First-principles data

Crystal & Symmetry & Case & Method & Remark & Volume [Å³/atom] \\
\hline
MgCo3O4 & P3m1 & - & PET-OMat-S (machine-learned potential) & - & 12.3 \\
ordered Ta0.4Nb0.6N & Cm & (001) biaxial strain, ε = -1% & PBE & - & 10.8 \\
Ni2GeSi & P21/m & -1.2% uniaxial strain along [100] & PBEsol & - & 12.4 \\
Zr2CoCu & Pm & - & EAM (force field) & doubtful: it relaxed to a cell whose proportions differ from the given one's by over 8% & 16.2 \\
K2BiSbO6 & R3 & (10-10) biaxial strain, ε = -4.5% & MACE-MPA-0 (machine-learned potential) & - & 15.9 \\
Li6GeWS8 & P-42m & - & PET-MAD-S 1.6 (machine-learned potential) & - & 26.7 \\
SnGeSc4Te8 & C222 & (001) biaxial strain, ε = +3% & PET-OMAD-S (machine-learned potential) & - & 30.0 \\
ordered W0.5Mo0.5O3 & P4mm & - & MACE-MPA-0 (machine-learned potential) & - & 14.6 \\